Calculated properties

zinc-blende InAs in F-43m, Ge on the In site, net charge +1 per defect, number density 1 x 10^20/cm^3, scattering by free charge carriers excluded; r²SCAN + T-matrix and Boltzmann transport (remark: this method missed its lab check on dopants that give free carriers; the host's gap nearly or wholly closes in this functional); mean phonon-defect scattering rate from the mass change alone (0.5 THz): 0.0085 ns⁻¹; mean phonon-defect scattering rate from the mass change alone (1 THz): 0.21 ns⁻¹; mean phonon-defect scattering rate from the mass change alone (1.5 THz): 3.4 ns⁻¹; mean phonon-defect scattering rate from the mass change alone (2 THz): 9.7 ns⁻¹
Ge:B (Fd-3m, [B] = 8.1×10²⁰ cm⁻³, 1.85% of Ge sites), regularly spaced neutral dopants, constrained to the pristine r2SCAN cell, no SO coupling, CBM assigned to the L point; r2SCAN (remark: the same calculation in HSE06 missed its lab check; the band edge that is followed isn't the host's outermost in this method); theoretical change in the band gap (undoped host with as many holes in jellium): 0.009 eV
Ni/Si-terminated NiSi(111) with adsorbed C2H2; RPBE//rev-vdW-DF2 (remark: the same calculation in rev-vdW-DF2 missed its lab check); adsorption energy (negative if bound): -2.24 eV; formation energy (against CH4(g) and H2(g)): 2.30 eV
Mn-doped tetragonal (P42/nmc) ZrO2 with Mn on 6.25% of cation sites and compensating vacancies on 3.12% of O sites, zero stress, one Zr30Mn2O62 special quasirandom structure (SQS); r2SCAN (remark: not checked against measurements); mean optical permittivity: 5.03